{"compound": "zinc-blende Ge0.5Si0.5", "system": "palladium dopant on a germanium site (Pd(Ge))", "method": "r2SCAN", "minimum Pd–Si interatomic distance in charge state 0 [Å]": 2.31, "Pd displacement from the ideal lattice site, charge state 0 [Å]": 0.22, "minimum Pd–Si interatomic distance in charge state -1 [Å]": 2.31, "Pd displacement from the ideal lattice site, charge state -1 [Å]": 0.18, "minimum Pd–Si interatomic distance in charge state -2 [Å]": 2.28, "Pd displacement from the ideal lattice site, charge state -2 [Å]": 0.09}